First-principles data

[PBEsol] α-cristobalite SiO2(101) with 4.9 single silanols per nm², band of the Hf-O stretch of OH bonded to Hf (one mode per cell) at the reacting site before the step Hf-O-H* + SiH3(NiPr2) → Hf-O-SiH3* + HNiPr2 (earlier: HfCl4 binds at O-H and loses Cl as HCl, then H2O replaces the grafted group's Cl with OH, releasing HCl (three times)), 1.6 nm² cell: mean bond distance of the stretching bonds = 1.914 Å
[r2SCAN+rVV10] clean Si(111)-2×2 with adatoms, band of the antisymmetric B-H stretch of BH3 bonded to Si (2 modes per cell) at the reacting site after the step B2H6(g) → BH3* + BH3(g) (at an adatom and the nearest rest atom (bare Si and bare Si)), 1.5 nm² cell (remark: the product may have lower forms): mean bond distance of the stretching bonds = 1.216 Å, Cartesian IFC between the bonded atoms in the bond direction = 18.3 eV/Å²
[rev-vdW-DF2] β-Si₃N₄(0001) with surface densities of 6.0 nm⁻² for NH₂ and 6.0 nm⁻² for NH, band of the Si-N stretch of NH2 bonded to Si (mixed with the motion of the slab's own bonds; one mode per cell) at the reacting site after the step N-H* + SiMe3(NMe2) → N-SiMe2(NMe2)* + CH4, 1.5 nm² cell (remark: the product may have lower forms): mean bond distance of the stretching bonds = 1.729 Å
[PBEsol] otherwise clean GaN(10-10), band of the Ga-H stretch of GaH bonded to three N (one mode per cell) at the reacting site before the step H* + H* → H2(g) (at two bonded surface atoms (Ga-H and N-H)), 1.3 nm² cell: mean bond distance of the stretching bonds = 1.552 Å